Calculated properties

1. a-SiO2 (4.1 OH/nm²), surface O atom (bonded to Si, and to Ru of the adsorbate; 1.1 Å below the adsorbate-free surface's top heavy atom; one of 2 alike) beside the adsorbed product of the step O-H* + O-Ru(EtCp)* → (O)2Ru* + EtCpH (earlier: Ru(EtCp)(dmpd) binds at O-H and loses dmpd as Hdmpd; dmpd = 2,4-dimethylpentadienyl), coverage 0.69 per nm²: r2SCAN on r2SCAN+rVV10 geometries (remark: one small patch, and a learned potential made the glass; the surface is metastable, as it has a lower form; the product may have lower forms) net Bader charge of the oxygen atom in the ground state -1.36 e, O Bader charge (core-hole state, incl. hole charge) -0.80 e, spin magnetic moment localised on the oxygen site in the ground state (GS) 0.14 μ_B, site-resolved O spin moment after core-hole creation 0.04 μ_B